DFT results

Within HSE06 hybrid DFT, a native O interstitial in monoclinic ZrO₂ (P2₁/c) (charge +1, spin 1/2, about C1 symmetry, nucleus: Zr with 8 O at 2.10 to 2.30 Å, 2.19 Å from the atom with the most spin) (remark: this charge is never the stable one; the sign means little, as η is near 1) is found to have a quadrupole coupling eQVzz/h of ⁹¹Zr of 33.2 MHz and a field-gradient asymmetry η of 0.91.